{"compound": "C2H8NCl", "space_group": "P2_1/m, no. 11", "method": "r2SCAN+rVV10", "V_zz at the N nucleus [×10²¹ V/m²]": 1.72, "EFG asymmetry parameter η at the N site": 0.16, "size of the N NMR quadrupolar coupling C_Q [MHz]": 0.851, "highest-frequency N NQR line [MHz]": 0.672, "V_zz at the Cl nucleus [×10²¹ V/m²]": -2.99, "EFG asymmetry parameter η at the Cl site": 0.51}
{"compound": "HfZr2NiPd3As4", "space_group": "Pm", "method": "r²SCAN", "V_zz at the Hf nucleus [×10²¹ V/m²]": -6.61, "EFG asymmetry parameter η at the Hf site": 0.08, "size of the Hf NMR quadrupolar coupling C_Q [MHz]": 539, "highest-frequency Hf NQR line [MHz]": 115, "V_zz at the Ni nucleus [×10²¹ V/m²]": 3.84, "EFG asymmetry parameter η at the Ni site": 0.38}
{"compound": "YScZn2Sn2", "space_group": "P6_3/mmc, no. 194", "method": "r²SCAN", "V_zz at the Zn nucleus [×10²¹ V/m²]": 0.75, "EFG asymmetry parameter η at the Zn site": 0.00, "size of the Zn NMR quadrupolar coupling C_Q [MHz]": 2.22, "highest-frequency Zn NQR line [MHz]": 0.666, "V_zz at the Sn nucleus [×10²¹ V/m²]": -2.66, "EFG asymmetry parameter η at the Sn site": 0.00}
{"compound": "Ta2WTe6", "space_group": "C2/m, no. 12", "method": "r2SCAN+rVV10", "V_zz at the Ta nucleus [×10²¹ V/m²]": -16.4, "EFG asymmetry parameter η at the Ta site": 0.52, "size of the Ta NMR quadrupolar coupling C_Q [MHz]": 1260, "highest-frequency Ta NQR line [MHz]": 262, "V_zz at the W nucleus [×10²¹ V/m²]": -18.1, "EFG asymmetry parameter η at the W site": 0.73}
{"compound": "Sc3ZnGa3Ge2", "space_group": "P-62m, no. 189", "method": "r²SCAN", "V_zz at the Ge nucleus [×10²¹ V/m²]": -8.72, "EFG asymmetry parameter η at the Ge site": 0.00, "size of the Ge NMR quadrupolar coupling C_Q [MHz]": 41.3, "highest-frequency Ge NQR line [MHz]": 6.89}
{"compound": "Mg3Hf2Ni2", "space_group": "Cmmm, no. 65", "method": "r²SCAN", "V_zz at the Hf nucleus [×10²¹ V/m²]": 14.4, "EFG asymmetry parameter η at the Hf site": 0.20, "size of the Hf NMR quadrupolar coupling C_Q [MHz]": 1173, "highest-frequency Hf NQR line [MHz]": 250, "V_zz at the Ni nucleus [×10²¹ V/m²]": 5.32, "EFG asymmetry parameter η at the Ni site": 0.03}
{"compound": "YSc2Se", "space_group": "Cmcm, no. 63", "method": "r²SCAN", "V_zz at the Y nucleus [×10²¹ V/m²]": 7.45, "EFG asymmetry parameter η at the Y site": 0.60, "V_zz at the Sc nucleus [×10²¹ V/m²]": 1.31, "EFG asymmetry parameter η at the Sc site": 0.75, "size of the Sc NMR quadrupolar coupling C_Q [MHz]": 6.95, "highest-frequency Sc NQR line [MHz]": 1.40}
{"compound": "NaCu2MnBr6", "space_group": "C2/c, no. 15", "method": "r2SCAN+U+rVV10", "V_zz at the Na nucleus [×10²¹ V/m²]": 0.19, "EFG asymmetry parameter η at the Na site": 0.75, "size of the Na NMR quadrupolar coupling C_Q [MHz]": 0.488, "highest-frequency Na NQR line [MHz]": 0.266, "V_zz at the Cu nucleus [×10²¹ V/m²]": 2.60, "EFG asymmetry parameter η at the Cu site": 0.52}
{"compound": "ordered Hf0.5Zr0.5C", "space_group": "R-3m, no. 166", "method": "r²SCAN", "V_zz at the Hf nucleus [×10²¹ V/m²]": 0.30, "EFG asymmetry parameter η at the Hf site": 0.00, "size of the Hf NMR quadrupolar coupling C_Q [MHz]": 24.3, "highest-frequency Hf NQR line [MHz]": 5.20, "V_zz at the Zr nucleus [×10²¹ V/m²]": -0.13, "EFG asymmetry parameter η at the Zr site": 0.00}
{"compound": "BaAg2Zn3", "space_group": "P6/mmm, no. 191", "method": "r²SCAN", "V_zz at the Zn nucleus [×10²¹ V/m²]": 3.35, "EFG asymmetry parameter η at the Zn site": 0.87, "size of the Zn NMR quadrupolar coupling C_Q [MHz]": 9.88, "highest-frequency Zn NQR line [MHz]": 2.67}
{"compound": "CaAuGa5", "space_group": "P4/mmm, no. 123", "method": "r²SCAN", "V_zz at the Ca nucleus [×10²¹ V/m²]": 0.32, "EFG asymmetry parameter η at the Ca site": 0.00, "size of the Ca NMR quadrupolar coupling C_Q [MHz]": 0.312, "highest-frequency Ca NQR line [MHz]": 0.067}
{"compound": "K2CdBr3Cl", "space_group": "Immm, no. 71", "method": "r2SCAN+rVV10", "V_zz at the Cl nucleus [×10²¹ V/m²]": 10.8, "EFG asymmetry parameter η at the Cl site": 0.23, "size of the Cl NMR quadrupolar coupling C_Q [MHz]": 21.3, "highest-frequency Cl NQR line [MHz]": 10.8}